{"formula": "the second transition state in the aqueous cleavage of the Si-N bond of Si(NH2)3-NHSiH3 (a cluster model of silicon nitride) by water (helped by HF)", "case": "3 further explicit waters, etchant at 1 mol/L, associative path; at this point: 2 H transfers", "xc": "B3LYP-D4/C-PCM", "Si–N(leaving group) distance [angstrom]": 1.743, "absolute value of the imaginary frequency [cm⁻¹]": 678}
{"formula": "the third transition state in the aqueous cleavage of the Si-N bond of Si(OH)3-NH2 (a cluster model of silicon nitride) by acid hydrolysis with H3O⁺", "case": "6 further explicit waters, etchant at 1 mol/L, associative path; at this point: Si-N breaks", "xc": "B3LYP-D4/C-PCM", "Si–N(leaving group) distance [angstrom]": 2.602, "absolute value of the imaginary frequency [cm⁻¹]": 92}
{"formula": "transition state of the gas-phase reaction Si(CH3)3(NHSi(CH3)3) + HOSiH2OSiH2OH → Si(CH3)3(OSiH2OSiH2OH) + Si(CH3)3(NH2)", "case": "singlet path; path: proton relay through the neighboring OH; second reactant: a molecular model of a pair of neighbouring silanols; surface modeled: silica", "xc": "ωB97X-D3(BJ)", "breaking Si–N bond length [angstrom]": 1.86, "MBO(Si–N) for the breaking bond": 0.78, "H-O distance (shorter breaking bond) [Å]": 1.43, "H-O Mayer bond order (shorter breaking bond)": 0.27, "H-O distance (longer breaking bond) [Å]": 1.76, "H-O Mayer bond order (longer breaking bond)": 0.21}
{"formula": "third transition state in the aqueous cleavage of the Si-N bond of Si(NHSiH3)3-NH2 (a cluster model of silicon nitride) by H3PO4 with H3O⁺", "case": "3 further explicit waters, etchant at 1 mol/L, its parts already together, associative path; at this point: Si-N breaks", "xc": "B3LYP-D4/C-PCM", "Si–N(leaving group) distance [angstrom]": 2.921, "absolute value of the imaginary frequency [cm⁻¹]": 61}
{"formula": "fourth transition state in the aqueous cleavage of the Si-N bond of SiH(NH2)2-NHSiH3 (a cluster model of hydrogen-rich nitride or polysilazane) by HF", "case": "3 further explicit waters, etchant at 1 mol/L, associative path; at this point: H transfer", "xc": "B3LYP-D4/C-PCM", "Si–N(leaving group) distance [angstrom]": 1.924, "absolute value of the imaginary frequency [cm⁻¹]": 605}
{"formula": "intermediate 1 for Si-N cleavage of Si(OH)2F-NHSiH3 (Si3N4 cluster model) by H3PO4 in aqueous solution", "case": "3 further explicit waters, etchant at 1 mol/L, associative path; at this point: adduct", "xc": "B3LYP-D4/C-PCM", "Si–N(leaving group) distance [angstrom]": 1.737}
{"formula": "fourth transition state in the aqueous cleavage of the Si-N bond of SiCl(OH)2-NHSiH3 (a cluster model of nitride with leftover Cl) by water", "case": "3 further explicit waters, in pure water, associative path; at this point: Si-N breaks", "xc": "B3LYP-D4/C-PCM", "Si–N(leaving group) distance [angstrom]": 2.518, "absolute value of the imaginary frequency [cm⁻¹]": 138}
{"formula": "TS3 for Si–N cleavage in Si(NH2)2F-NHSiH3 (Si3N4 cluster model) by H3PO4 in water", "case": "6 further explicit waters, etchant at 1 mol/L, associative path; at this point: Si-O forms", "xc": "B3LYP-D4/C-PCM", "Si–N(leaving group) distance [angstrom]": 1.706, "absolute value of the imaginary frequency [cm⁻¹]": 66, "forming Si–O bond distance [angstrom]": 3.003, "bond angle between the attacking and departing groups [deg]": 166}
{"formula": "seventh intermediate in the aqueous cleavage of the Si-N bond of Si(NH2)2F-NHSiH3 (a cluster model of silicon nitride) by water (helped by H3PO4)", "case": "3 further explicit waters, etchant at 1 mol/L, associative path; at this point: adduct", "xc": "B3LYP-D4/C-PCM", "Si–N(leaving group) distance [angstrom]": 1.968}
{"formula": "first transition state in the aqueous cleavage of the Si-N bond of SiCl(OH)2-NHSiH3 (a cluster model of nitride with leftover Cl) by H3PO4", "case": "3 further explicit waters, etchant at 1 mol/L, associative path; at this point: Si-O forms", "xc": "B3LYP-D4/C-PCM", "Si–N(leaving group) distance [angstrom]": 1.701, "absolute value of the imaginary frequency [cm⁻¹]": 128, "forming Si–O bond distance [angstrom]": 2.347, "bond angle between the attacking and departing groups [deg]": 79}
{"formula": "product complex of the gas-phase silylation Ru(Me-amd)2(CO)2 + Si2H6 → Ru(Me-amd)(SiH3)(CO)2 + SiH3N(C(CH3)(NCH3))(CH3)", "case": "singlet; Me-amd: N,N'-dimethylacetamidinate", "xc": "ωB97X-D3(BJ)", "Si–N separation for the bond created by the reaction [angstrom]": 1.77, "Mayer bond order of the Si–N bond formed in the reaction": 1.05}
{"formula": "second transition state in the aqueous cleavage of the Si-N bond of Si(OH)3-NH2 (a cluster model of silicon nitride) by F⁻ with NH4⁺", "case": "3 further explicit waters, etchant at 1 mol/L, its parts already together, associative path; at this point: Si-N breaks", "xc": "B3LYP-D4/C-PCM", "Si–N(leaving group) distance [angstrom]": 2.705, "absolute value of the imaginary frequency [cm⁻¹]": 102}
{"formula": "fourth transition state in the aqueous cleavage of the Si-N bond of Si(NH2)(OH)2-N(SiH3)2 (a cluster model of silicon nitride) by OH⁻", "case": "3 further explicit waters, etchant at 1 mol/L, associative path; at this point: Si-N breaks", "xc": "B3LYP-D4/C-PCM", "Si–N(leaving group) distance [angstrom]": 2.520, "absolute value of the imaginary frequency [cm⁻¹]": 134}
{"formula": "first transition state in the aqueous cleavage of the Si-N bond of Si(OSiH3)2(OH)-NHSiH3 (a cluster model of silicon oxynitride) by water (helped by H3PO4)", "case": "3 further explicit waters, etchant at 1 mol/L, associative path; at this point: Si-O forms", "xc": "B3LYP-D4/C-PCM", "Si–N(leaving group) distance [angstrom]": 1.876, "absolute value of the imaginary frequency [cm⁻¹]": 134, "forming Si–O bond distance [angstrom]": 2.334, "bond angle between the attacking and departing groups [deg]": 177}
{"formula": "the third intermediate in the aqueous cleavage of the Si-N bond of Si(NH2)2-NH in the ring Si(NH2)2NH(SiH2NH) (a cluster model of silicon nitride) by water (helped by H3PO4)", "case": "3 further explicit waters, etchant at 1 mol/L, associative path; at this point: adduct", "xc": "B3LYP-D4/C-PCM", "Si–N(leaving group) distance [angstrom]": 2.026, "Si–O distance to the incoming group [angstrom]": 1.627, "entering group–reaction centre–leaving group bond angle [deg]": 94}
{"formula": "first transition state in the aqueous cleavage of the Si-N bond of Si(NHSiH3)2F-NHSiH3 (a cluster model of silicon nitride) by water (helped by ethylenediamine)", "case": "3 further explicit waters, etchant at 1 mol/L, associative path; at this point: Si-O forms", "xc": "B3LYP-D4/C-PCM", "Si–N(leaving group) distance [angstrom]": 1.716, "absolute value of the imaginary frequency [cm⁻¹]": 87, "forming Si–O bond distance [angstrom]": 2.482, "bond angle between the attacking and departing groups [deg]": 83}
{"formula": "the second intermediate in the aqueous cleavage of the Si-N bond of SiH3-NHSiH3 (a cluster model of hydrogen-rich nitride or polysilazane) by water", "case": "3 further explicit waters, in pure water, associative path; at this point: adduct", "xc": "B3LYP-D4/C-PCM", "Si–N(leaving group) distance [angstrom]": 2.022}
{"formula": "transition state of the first step of aqueous silicon–nitrogen bond cleavage by HF2⁻ in the silicon nitride model compound Si(NH2)2F–NHSiH3", "case": "4 further explicit waters, etchant at 1 mol/L, associative path; at this point: Si-F forms and H transfer", "xc": "B3LYP-D4/C-PCM", "Si–N(leaving group) distance [angstrom]": 1.715, "absolute value of the imaginary frequency [cm⁻¹]": 68, "forming Si–F bond distance [angstrom]": 2.469, "bond angle between the attacking and departing groups [deg]": 79}
{"formula": "third transition state in the aqueous cleavage of the Si-N bond of Si(OH)3-NHCH3 (a cluster model of SiCN) by water", "case": "3 further explicit waters, in pure water, associative path; at this point: Si-N breaks", "xc": "B3LYP-D4/C-PCM", "Si–N(leaving group) distance [angstrom]": 2.619, "absolute value of the imaginary frequency [cm⁻¹]": 84}
{"formula": "the first transition state in the aqueous cleavage of the Si-N bond of Si(NH2)3-N(CH3)SiH3 (a cluster model of SiCN) by HF", "case": "3 further explicit waters, etchant at 1 mol/L, associative path; at this point: Si-F forms", "xc": "B3LYP-D4/C-PCM", "Si–N(leaving group) distance [angstrom]": 1.744, "absolute value of the imaginary frequency [cm⁻¹]": 128, "forming Si–F bond distance [angstrom]": 2.338, "bond angle between the attacking and departing groups [deg]": 173}
{"formula": "fifth intermediate in the aqueous cleavage of the Si-N bond of Si(NHSiH3)F2-NHSiH3 (a cluster model of silicon nitride) by water (helped by H3PO4)", "case": "3 further explicit waters, etchant at 1 mol/L, associative path; at this point: adduct", "xc": "B3LYP-D4/C-PCM", "Si–N(leaving group) distance [angstrom]": 1.961}
{"formula": "fourth intermediate in the aqueous cleavage of the Si-N bond of SiF3-N(SiH3)2 (a cluster model of silicon nitride) by NH2O⁻", "case": "3 further explicit waters, etchant at 1 mol/L, associative path; at this point: adduct", "xc": "B3LYP-D4/C-PCM", "Si–N(leaving group) distance [angstrom]": 1.870}
{"formula": "intermediate 1 for Si-N cleavage of Si(NH2)F2-N(SiH3)2 (Si3N4 cluster model) by H3PO4 in aqueous solution", "case": "3 further explicit waters, etchant at 1 mol/L, associative path; at this point: adduct", "xc": "B3LYP-D4/C-PCM", "Si–N(leaving group) distance [angstrom]": 1.742, "Si–O distance to the incoming group [angstrom]": 1.712, "entering group–reaction centre–leaving group bond angle [deg]": 115}
{"formula": "the first intermediate in the aqueous cleavage of the Si-N bond of SiF3-N(SiH3)2 (a cluster model of silicon nitride) by HF2⁻", "case": "3 further explicit waters, etchant at 1 mol/L, associative path; at this point: adduct", "xc": "B3LYP-D4/C-PCM", "Si–N(leaving group) distance [angstrom]": 1.732}